Calculated properties

## Au3BiTe4 (space group C2/m)
HSE06 results
remark: doubtful: it includes the strain energy of another functional's geometry
energy of formation: -0.09 eV per atom